Simulation summary

According to DFT-PBEsol, ZnTi₅Sb₂ [I4/mcm, no. 140] has a ΔHf of -0.50 eV atom⁻¹. According to r2SCAN+SOC, a neutral Zn-on-Zr antisite in ScZrZn2 [P4/mmm] (32-atom cell, from the pure elements) (remark: doubtful: it includes the strain energy of another functional's geometry) has an E_form of 0.68 eV. According to PET-OMat-S (machine-learned potential), Al₂Ga₃P₅ [C2, no. 5] has an atomic volume of 20.9 Å³/atom. At the DFT-PBEsol level, a (110) slab of Bi₂Ni₂HfMg [I4̄2d, no. 122] (6.5-Å-thick slab) shows a mean nearest-neighbour (NN) spacing of 2.591 Å, an extent of the slab's atomic coordinates along the surface normal of 4.825 Å and a shortest nearest-neighbor distance of 2.480 Å. At the DFT-PBEsol level, the (010) surface of Mg2Cd3STe4 [Cm] (6.7 Å film) shows a specific surface energy of 0.35 J/m2. According to HSEsol, the (110) surface of ZrTi2Nb2N5 [I4mm] (6.5 Å film) (remark: doubtful: it includes the strain energy of another functional's geometry) has a specific surface energy of 1.61 J/m2. According to DFT-HSE06, a (100) slab of GaZn₂PN₄ [I4̄, no. 82] (11.1-Å-thick slab) has a valence band maximum below the vacuum level of 6.89 eV. According to r2SCAN+SOC, a (311) slab of Bi₃Ba [Pm3̄m, no. 221] (6.1-Å-thick slab) has a work function φ of 3.31 eV. At the DFT-HSE06 level, a neutral S vacancy (site 1 of 3) in NbW3S3Se5 [P3m1] (36-atom cell) shows a density of states within about 0.4 eV of the Fermi energy of 0.235 states/eV per atom. According to DFT-PBEsol, the (110) surface of VNi2Al [Fm-3m] (8.1 Å film) has a theoretical band-gap energy of 0.00 eV. As measured, bulk VNi2Al (Heusler, Fm-3m) has a band gap of 0 eV (a metal, no gap). At the vdW-DF3-opt1 level, the (010) surface of CaPb2Te3 [Immm] (16.0 Å film) shows a valence band maximum below the vacuum level of 4.73 eV. At the DFT-HSE06 level, the (11-20) surface of LaAu2ZnAl2 [P-3m1] (6.6 Å film) (remark: doubtful: it includes the strain energy of another functional's geometry) shows a specific surface energy of 1.12 J/m2. At the DFT-PBEsol level, NdNaSe₂ [R3̄m, no. 166] shows a magnetization M of 0.75 μB per atom. According to PET-OMat-S (machine-learned potential), In₂Fe₈Zr₅Hf [C2/m, no. 12] has a ΔHf of -0.15 eV atom⁻¹. According to MACE-MPA-0 (machine-learned potential), PtLa₂N₂ [I4/mmm, no. 139] (remark: without LO-TO splitting) has an ω_max(Γ) of 383 cm⁻¹. At the DFT-r2SCAN level, a (010) slab of TaCuRb₂Se₄ [Fddd, no. 70] (13.8-Å-thick slab) shows a valence band maximum below the vacuum level of 4.49 eV.